amorphous SiO2 surface model (OH coverage = 4.1 nm⁻²), band of the Si-O stretch of OH bonded to Si (mixed with the bend of OH bonded to Si; motion of the slab's own bonds; the 2nd highest in wavenumber of 3 such; one mode per cell) at the reacting site after the step O-H* + SiMe3Cl → O-SiMe3* + HCl, A_cell = 1.5 nm² by GGA-PBEsol (remark: such values missed their lab check in r2SCAN+rVV10; one small patch, and a learned potential made the glass; the product may have lower forms) => harmonic normal-mode frequency 984 1/cm